First-principles data

Formula & Theory & Remark & Density [g/cm³] & Young's modulus [GPa] & Mean coordination & Mean bond length [Å] & Formation energy [eV/atom] \\
\hline
non-crystalline Te-As-Ge (40 at.% As and 11 at.% Ge, balance Te) & r2SCAN+rVV10 & a learned potential made the glass & 5.266 & 20.0 & 2.63 & 2.605 & 0.0897 \\